Computed values

hexagonal Ti2P (space group P-62m) by RPBE → formation energy per atom -1.05 eV atom⁻¹
NdCrO3 (space group Pm-3m) by GGA-PBEsol (remark: not the ground state) → formation energy per atom -2.72 eV atom⁻¹
trigonal WMoN2 (space group P-3m1) by PET-OMat-S (machine-learned potential) → formation energy per atom -0.38 eV atom⁻¹
Sc5Y2N7 (space group C2/m) by GGA-PBEsol → formation energy per atom -1.99 eV atom⁻¹
wurtzite SiGe by GGA-PBEsol → formation energy per atom 0.04 eV atom⁻¹
tetragonal CaMgTi2P4 (space group P4/mmm) by r²SCAN → formation energy per atom -0.86 eV atom⁻¹
tetragonal TmCo4Sn8 (space group I4/mmm) by GGA-PBE → formation energy per atom 0.10 eV atom⁻¹
trigonal PdCo (space group P3m1) by PET-OMat-S (machine-learned potential) → formation energy per atom 0.04 eV atom⁻¹
cubic Ni2AgSn (space group Fm-3m) by GGA-PBEsol → formation energy per atom -0.10 eV atom⁻¹
hexagonal W2MoReS8 (space group P-6m2) by optB88-vdW (remark: doubtful: it includes the strain energy of another functional's geometry) → formation energy per atom -1.01 eV atom⁻¹
orthorhombic YSc3Al2N6 (space group Pmm2) by GGA-PBE → formation energy per atom -1.49 eV atom⁻¹
Mg2AsCl (space group P3m1) by r²SCAN+D3(BJ) → formation energy per atom -1.23 eV atom⁻¹
orthorhombic SnSi3Ge4 (space group I2_12_12_1) by PET-MAD-S 1.6 (machine-learned potential) → formation energy per atom 0.04 eV atom⁻¹
hexagonal HgZn2S3 (space group P6_3mc) by MACE-MPA-0 (machine-learned potential) → formation energy per atom -0.56 eV atom⁻¹
PtNi2 (space group P-3m1) by GGA-PBE → formation energy per atom -0.01 eV atom⁻¹
monoclinic W3NbS4Te4 (space group Pm) by r²SCAN+D3(BJ) → formation energy per atom -0.55 eV atom⁻¹